Compound; Case; Method; Remark; Transition level above valence band of 4H-SiC (+1/0) [eV]
As_Si at a Si dangling-bond site backed by three C atoms near the SiO₂/4H-SiC{0001} interface; 0.8 Å deep in 4H-SiC, interface 1, Si-face (0001) 4H-SiC/SiO₂; HISS; "one site in one model; the same calculation in HSE06 missed its lab check"; 0.69